KLuS2 (space group R-3m, #166) was studied in revPBE+D3(BJ), where its electron band mass equals 0.51 m_0. Within DFT (LDA), MgMnSeTe (space group Pmm2, #25) is found to have an electron band mass of 0.51 m_0. SiO2 (space group Ima2, #46) (+2% equibiaxial strain in (001)) was studied in WC, where its electron band mass equals 1.19 m_0. Experimentally, SiO2 (amorphous) has an electron mass of 0.5 m_e (film, tunnelling effective mass, thermally grown thin oxide, Fowler-Nordheim tunnelling). CdHgCa2S4 (space group P3m1, #156) was studied in DFT-PBE, where its electron band mass equals 0.15 m_0. rock-salt NaBr (-1.2% equibiaxial strain in (001)) was studied in AM05, where its electron band mass equals 0.32 m_0. SnSi5C6 (space group P31m, #157) was studied in WC, where its electron band mass equals 0.39 m_0. ScSbO4 (space group Cmmm, #65) (+5.4% shear, axes [001] and [010]) was studied in DFT-PBE (remark: doubtful: the differences between the cells may be largely numerical noise or rounding), where its electron band mass equals 0.33 m_0. Within DFT-PBE, ScInZn2Al2O8 (space group Pm, #6) (at a pressure of 3 GPa) is found to have an electron band mass of 0.32 m_0. W2Mo2SSe7 (space group P3m1) (-2.4% biaxial strain in the (0001) plane, other dimensions held) was studied in PBE+D3(BJ), where its electron band mass equals 0.51 m_0. AlBN2 (space group Pmm2, #25) (at a pressure of 1 GPa) was studied in DFT (LDA), where its electron band mass equals 0.51 m_0. YAlIn2N4 (space group Pmm2, #25) was studied in DFT-PBE (remark: doubtful: the gap is so narrow that the bands may be inverted), where its electron band mass equals 0.09 m_0. HfSi5N8 (space group Pm, #6) was studied in DFT-PBEsol, where its electron band mass equals 0.91 m_0.